* tetragonal MgAgCu(001) in P4/nmm, tetragonal, 10.0 Å film: TASK vacuum work function 3.35 eV
* tetragonal Ni3InAl2(110) in P4/mmm, tetragonal, 6.2 Å film: GAM vacuum work function 4.52 eV
* LuZnSn2 in P4/nmm, (100) surface, 8.5 Å film: vdW-DF2 vacuum work function 4.24 eV
* monoclinic ZrHgS2(100) in C2/c, monoclinic, 15.5 Å film: BLYP vacuum work function 4.69 eV
* tetragonal CaMgIn(100) in P4/nmm, tetragonal, 8.9 Å film: DFT-HSE06 vacuum work function 3.21 eV
* cubic EuPd3(111) in Pm-3m, cubic, 4.7 Å film: DFT-HSE06 vacuum work function 3.56 eV
* orthorhombic Mg4La2PtPd(010) in Amm2, orthorhombic, 6.4 Å film: HISS vacuum work function 3.21 eV
* Ag2In, (001) slab, about 12 Å thick ({0001} on the underlying hexagonal axes), with Sn for the outermost In: BEEF-vdW (remark: doubtful) vacuum work function 4.44 eV
* HfZrMo, (100) slab, about 8 Å thick: DFT-PBEsol vacuum work function 3.43 eV
* SrPdAuAs2, (100) slab, about 9 Å thick (on the ordered crystal's own axes): DFT-r2SCAN vacuum work function 4.04 eV
* Sc2Zr3Ni2 in C2/m, (001) surface, 15.0 Å film: DFT-PBEsol vacuum work function 3.07 eV
* monoclinic La2PdNiCu(010) in P2_1/m, monoclinic, 4.1 Å film: HSEsol vacuum work function 2.59 eV